reaction Mo(CH2CHCH2)Cp(CO)2* → MoCp(CO)2* + CH2CHCH2* on Mo(321) precovered with 1.8 CH2CHCH2 per nm², 1.67 nm² surface supercell
functional: harmonic transition-state theory on optB88-vdW//rev-vdW-DF2
remark: the same calculation in rev-vdW-DF2 missed its lab check on clean surfaces' barriers; the layer rearranges into a higher form than its reference, and a lower one may exist; an adsorbate's ring lies on the surface, and has nearly left its metal; the barrier may be far too high, as the path may not begin at the reactant's lowest pose; the search may have missed a lower arrangement of the layer; the saddle is mainly another motion than the bond's breaking; may be too fast, as any rise to the separated fragments isn't counted
log10(k_f/s⁻¹) at 200 °C: 1.5
log10(k_f/s⁻¹) at 300 °C: 3.6
log10(k_f/s⁻¹) at 400 °C: 5.0